crystal; symmetry; system; theory; remark; result
Al3Mn2Si2; Cm; neutral Al self-interstitial (Al_i), supercell of 35 atoms; PBEsol; -; "density of states within about 0.4 eV of the Fermi energy 0.444 states/eV per atom; total magnetization of the cell 0.000 Bohr magnetons; largest atomic spin magnetic moment 0.000 Bohr magnetons"
ordered RhCoHgAl0.25Ga0.75; P-43m; -; SOGGA; -; magnetic moment per atom 0.05 μB/atom
C2TeY4; R-3m; -; PBEsol; without LO-TO splitting; top zone-centre optical mode 403 1/cm
AgCu2O4; C2/c; -; LDA; -; density of states within about 0.4 eV of the Fermi energy 0.429 states/eV per atom
Ca4MgTeS4; Immm; -; SevenNet-0 (machine-learned potential); -; elastic Debye temperature θD 324.8 K
LaPPd; P63/mmc; -; WC; doubtful; density of states within about 0.4 eV of the Fermi energy 0.390 states/eV per atom
ordered ZrI2.5Cl0.5; Amm2; Te replacing I (TeI) (site 2 of 3), with 5% tellurium; r2SCAN+rVV10; -; theoretical highest occupied to lowest unoccupied eigenvalue gap 0.000 eV
SeSi2; -; S replacing Se (SSe) in a sheet, 1/16 substitution; HISS; -; ionization potential 5.55 eV
MnRhZr2; -; (110)-cut slab, about 11 Å thick, with titanium in place of the outermost manganese; PBEsol; -; "mean nearest-neighbor separation 2.727 Å; thickness excluding van der Waals radii 9.621 Å; dNN between a substituted site and the rest of the film 2.785 Å"
Hg2U; P6/mmm; -; LDA; -; "density of states within about 0.2 eV of the Fermi energy 1.757 states/eV per atom; Fermi-surface average of vF 1.766 10⁵ m/s; spin polarization near EF 62.57 %; largest atomic spin magnetic moment 2.506 Bohr magnetons"
N3V4 (100) surface; I4/mmm; 4.0 Å thin film; HSE06; doubtful: it includes the strain energy of another functional's geometry; surface energy γ 1.25 J m⁻²
ordered In0.5Ga0.5P0.75As0.25; -; (11-20)-cut slab, thickness ≈ 10 Å, indices referred to the ordered cell, Sb substituted for the outermost As; HSE06; -; theoretical energy band gap 1.89 eV
Co3PtCu8Al2; Pm; -; PBEsol; -; "average distance from Pt to its 12 nearest neighbors 2.588 Å; average distance from Co to its 12 nearest neighbors 2.558 Å"
GaPdRh (100) surface; I4mm; 11.6 Å thin film; PBEsol+DMFT; -; theoretical energy band gap 0.00 eV
HfNbTa; P3m1; neutral Nb vacancy (VNb), supercell of 27 atoms; r2SCAN+SOC; -; density of states within about 0.4 eV of the Fermi energy 1.180 states/eV per atom
F6MgMnRb2; Fm-3m; In replacing Mg (InMg), 1/4 substitution; vdW-DF; doubtful: it includes the strain energy of another functional's geometry; substitutional energy 5.13 eV